LDA on r2SCAN geometries gives the stacking fault on (110) in WSi2 in I4/mmm (with a shift of 1/4[1-11], under 3% tensile strain along the plane's normal, counting the work against that constant stress) (remark: the same calculation in r2SCAN missed its lab check) a fault energy per unit area of 524 mJ/m². r2SCAN+rVV10 predicts that monoclinic (P21/c) HfO2 with Ca on 6.25% of the cation sites and compensating vacancies on 3.12% of the O sites (clamped to the polar phase's (001) plane at +2% biaxial strain, in its own lowest orientation, one quasi-random Hf30Ca2O62 cell) (remark: not checked against measurements) has a minimum pseudocubic lattice parameter of 5.123 Å, an intermediate pseudocubic lattice constant of 5.136 Å and a longest cell edge in the pseudocubic setting of 5.346 Å. ωB97M-V//ωB97X-D3(BJ) gives gaseous ZrF4(SMe2) (name: (dimethyl sulfide)tetrafluorozirconium) a contribution of sulfur 3p atomic orbitals to the molecular orbital holding the excess electron in the dissociated anion of 75 %, a contribution of carbon 2p atomic orbitals to the molecular orbital holding the excess electron in the dissociated anion of 16 %, a contribution of hydrogen 1s atomic orbitals to the molecular orbital holding the excess electron in the dissociated anion of 4 % and an RMS orbital radius r_rms of the additional electron in the fragmented negative ion of 1.9 Å. harmonic transition-state theory on rev-vdW-DF2 predicts that the reaction AlH(CH3)2I* → AlH(CH3)I* + CH3* on Al-terminated Al3Ti(110) (remark: this method missed its lab check on barriers; a bond is so stretched that an adsorbate may be little more than its pieces; only an estimate, as no saddle converged) has a log10 of the rate constant of the forward reaction in s⁻¹ at 200 °C of 10.6, a log10 of the rate constant of the forward reaction in s⁻¹ at 300 °C of 10.9 and a log10 of the rate constant of the forward reaction in s⁻¹ at 400 °C of 11.1. HSE06-D3(BJ) on r2SCAN+rVV10 geometries gives one HCl molecule on free-standing monolayer h-BN with a triangular nine-atom hole (six B and three N) whose 9 rim atoms each carry one H (remark: r2SCAN+rVV10 missed its lab check on the few such cases measured; Cl comes free of the sheet; one such state, which may not be the lowest) an energy relative to the free gas (dissociated) of -0.51 eV. PBE0-D3(BJ)//ωB97X-D3(BJ) gives the gas-phase dissociative electron attachment e⁻ + InMe2(OH) → InMe(OH) + CH3⁻ (remark: not checked against measurements) a thermodynamic threshold (T = 0 K) of 2.60 eV. HSE06 on r2SCAN geometries gives an O atom (bonded to 3 In and 1 Zn; 2.64 Å from the defect) at interstitial H (charge -1; as H on metal; nearest metals Zn at 1.7 Å, In at 2.3 Å, In at 2.4 Å, In at 2.5 Å and In at 3.0 Å) in a-In–Ga–Zn–O with cation ratio In:Ga:Zn = 4:1:1 (remark: such values missed their lab check; a learned potential made the glass; usually not the lowest form at this charge; includes a lasting rearrangement of the glass) a ¹⁷O C_Q of 3.57 MHz. r2SCAN + a Boltzmann size-effect model gives vanadium boride (V2B3) in Cmcm, orthorhombic ((110) single crystal, transport along [001], fully diffuse surface scattering (p = 0)) (remark: not checked against measurements; its bulk resistivity comes from a calculation that missed its lab check) a resistivity of a 5 nm wide square wire at 295 K of 25.8 μΩ-cm, a resistivity of a 10 nm wide square wire at 295 K of 18.0 μΩ-cm and a resistivity of a 20 nm wide square wire at 295 K of 14.0 μΩ-cm. harmonic transition-state theory on RPBE//rev-vdW-DF2 predicts that MoO2Br2* dissociation to MoO2Br* + Br* on B/Mo(110) with 23.2 B atoms/nm² (surface cell area 1.12 nm²) (remark: may be too fast, as any rise to the separated fragments isn't counted) has a log₁₀ of the surface reaction probability per collision from the gas phase at 300 °C of -11.6. rev-vdW-DF2//r2SCAN+rVV10 predicts that the etch step (*Si)2(*SiH)SiH + HCl(g) → (*Si)2SiHCl + *SiH2 (HCl breaking the Si-Si dimer bond) on Si(100)-(2×1) passivated with one H per dimer atom (two per dimer) (1.18 nm² surface cell) (remark: r2SCAN+rVV10 missed its lab check on barriers) has a reaction barrier with respect to the adsorbed reactant of 1.21 eV, an energy of the TS referenced to the separated reactants of 1.08 eV, a backward reaction barrier of 1.98 eV and an overall activation barrier (maximum energy increase from any state to a subsequent one) of 1.21 eV. r2SCAN predicts that an O atom (bonded to 2 Ga and 1 Zn; 2.89 Å from the defect) at an O vacancy holding one H (charge +1; as H on metal; the missing O was bonded to 1 In, 2 Ga and 1 Zn; nearest metals Ga at 1.9 Å, Ga at 2.2 Å, In at 2.3 Å, Zn at 2.5 Å and Ga at 3.0 Å) in amorphous InGaZnO4 of low density (4.75 g/cm³) (remark: not checked against measurements; a learned potential made the glass; without the cell's charged background, about 0.2 eV higher per unit of positive charge; with the core hole its sign may differ) has an initial-state chemical shift of the O 1s binding energy from its mean in the defect-free film of 0.33 eV and a ΔEB(O 1s, initial state) with respect to the same site in the defect-free cell of 0.02 eV. r2SCAN + T-matrix and Boltzmann transport gives a Sn_P center in zinc-blende gallium phosphide (N_defect = 1e20 cm^-3, charge state -1, free-carrier scattering omitted) (remark: this method missed its lab check on dopants that give free carriers; the defect's scattering is probably a little low) a mean phonon-defect scattering rate τ⁻¹ at a frequency of 0.5 THz of 0.019 ns⁻¹, a mean phonon-defect scattering rate τ⁻¹ at a frequency of 1 THz of 0.41 ns⁻¹, a mean phonon-defect scattering rate τ⁻¹ at a frequency of 1.5 THz of 4.3 ns⁻¹, a mean phonon-defect scattering rate τ⁻¹ at a frequency of 2 THz of 79 ns⁻¹ and a mean phonon-defect scattering rate τ⁻¹ at a frequency of 3 THz of 77 ns⁻¹. ωB97M-V/SMD//B3LYP-D4 gives the wet-etch step in which aqueous OH⁻ breaks the Ge-H bond of SiGe (modeled as the cluster GeH(SiH3)2-H) (3 more waters included explicitly, 1 mol dm⁻³ etchant, proceeds directly with no adduct) (remark: this method missed its lab check) a ΔE_elec of the reactant complex vs. separated reactants of -22.4 kJ mol⁻¹, an electronic energy of the transition state relative to the separated reactants (Ge-O forms, Ge-H breaks and H transfer) of 79.7 kJ/mol and an electronic energy change from the isolated reactants to the product complex of -3.8 kJ mol⁻¹. r2SCAN ΔSCF on r2SCAN+rVV10 geometries predicts that a Mo atom (in ClMoO2; bonded to 2 O and Cl, and to O of the surface) of reacted MoO2Cl2 (split into ClMoO2 (on In and O) and Cl (on In)) on bare bixbyite In2O3(111) (coverage 0.56 per nm²) (remark: its lab check passed, but had no case like this; its calibration, in a metal, may not carry over; other products may be lower; less sure, as electrons probably drifted into a level that the hole pulls down; functionals disagree widely; less sure for a transition metal in a compound) has a Mo 3d5/2 core ionization energy (relative to the vacuum level of the surface with no adsorbate, calibrated using one experimental peak) of 237.78 eV. transition-state theory on rev-vdW-DF2//r2SCAN+rVV10 predicts that the reaction RuCpEt(CO)2 → Ru(C5H5)Et(CO)* + CO* (RuCpEt(CO)2 = dicarbonyl(cyclopentadienyl)(ethyl)ruthenium) at a full inhibitor layer of aniline (bound by aniline → C6H6N* + ½ H2; 1.9 per nm²), less one molecule per cell, on pristine Ru(0001) (in-plane cell area 1.57 nm², pressure of the gas 10 Pa) (remark: not checked against measurements; with estimated vibrations) has a log10 of the net rate per site in s⁻¹ at 150 °C, for this reaction in the absence of competing ones of 4.2, a log10 of the net rate per site in s⁻¹ at 250 °C, for this reaction in the absence of competing ones of 3.9 and a log10 of the net rate per site in s⁻¹ at 350 °C, for this reaction in the absence of competing ones of 3.6. ωB97M-V/SMD//B3LYP-D4 predicts that the aqueous cleavage of the Si-Ge bond of Si(GeH3)(OH)2-GeH3 (a cluster model of SiGe) by HF2⁻ (3 further explicit waters, etchant at 1 mol/L, associative path) (remark: this method missed its lab check) has a Gibbs free energy change from the separated reactants to the product complex at 25 °C of -92.5 kJ mol⁻¹. TASK on r2SCAN geometries gives 3C-SiC (F-43m) with Sb on 0.926% of the Si sites (4.5×10²⁰ cm⁻³) (periodic array of neutral dopants, at the undoped r2SCAN lattice, no spin-orbit coupling) (remark: the same calculation in HSE06 missed its lab check) a calculated Eg(charged) − Eg(neutral) for the undoped host with as many extra electrons in jellium of -0.014 eV, an optical effective mass for the same electron doping modelled by a uniform neutralising background instead of dopants of 0.308 mₑ and an unscreened plasma energy Ep of the undoped host with an equal conduction-electron density on a uniform positive background of 1.42 eV. optB88-vdW on rev-vdW-DF2 geometries predicts that an ordered monolayer of the thiol C10H5F17S (R-SH → RS* + H*, R = 1H,1H,2H,2H-perfluorodecyl, H* on a surface anion) on bare (101) surface of anatase TiO2 (remark: this kind of calculation missed its lab check; at one density or more, protons moved, so the layer isn't quite the equation's product) has a surface coverage that minimizes the energy per molecule (out of 2.07, 2.58 and 3.45) of 2.58 molecules/nm². r2SCAN+rVV10//rev-vdW-DF2 predicts that IrH(PF3)3 on Ir(111) (remark: the same calculation in rev-vdW-DF2 missed its lab check) has an energy of formation from Ir(s), HF(g), PH3(g) and H2(g) of -9.60 eV. ωB97M(2)//PBE0-D3(BJ) predicts that the gas-phase reaction Si(tBu)(OMe)3 → SiH(OMe)3 + Me2C=CH2 (remark: not checked against measurements) has a one-step activation enthalpy at 298 K of 345.4 kJ mol⁻¹. r2SCAN predicts that Sb substituting for N at the I1 intrinsic stacking fault on (0001) in aluminum nitride in P63mc, hexagonal (charge state 0) has a QTAIM charge of Sb in the site adjacent to the fault plane of -2.19 e, a distance between antimony and its closest atom, for Sb on the site nearest the fault plane of 2.36 Å, a Bader charge of Sb far from the fault of -2.20 e, a dNN(Sb) far from the fault of 2.357 Å and a relaxation volume at a bulk-like site far from the fault plane of 24.4 Å³. LAK on r2SCAN geometries gives an In atom (neighbours O at 2.11, 2.13, 2.15, 2.28, 2.29 and 2.48 Å; H at 2.03 Å; nearest metal Zn at 2.87 Å; 2.03 Å from the defect) at an O vacancy holding one H (charge 0; as H on metal; the missing O was bonded to 3 In and 1 Zn; nearest metals In at 1.8 Å, Zn at 2.1 Å, In at 2.2 Å, In at 2.4 Å and Ga at 3.3 Å) in a-In–Ga–Zn–O with cation ratio In:Ga:Zn = 2:1:1 (remark: not checked against measurements; a learned potential made the glass; it may ionize in a larger cell; the isotropic part lacks core polarization; this form is never the stable one in HSE06) an isotropic hyperfine constant A_iso of ¹¹⁵In of 73.0 MHz, a principal value of A(¹¹⁵In) with the smallest magnitude of 63.0 MHz, an intermediate-magnitude principal value of the ¹¹⁵In hyperfine tensor of 64.0 MHz and a largest-magnitude principal value of the ¹¹⁵In hyperfine tensor of 91.0 MHz. PBE0-D3(BJ)//ωB97X-D3(BJ) gives the gas-phase electron-impact dissociative ionization e + SiH(NH2)2 → Si(NH2)2⁺ + H + 2e (remark: not checked against measurements) a thermodynamic threshold (T = 0 K) of 9.86 eV. ωB97M-V//ωB97X-D3(BJ) predicts that the gas-phase dissociation SiH(NEt2)2⁻ → SiH(NEt2)⁻ + NEt2 (remark: not checked against measurements) has an E_diss at 0 K of 3.22 eV.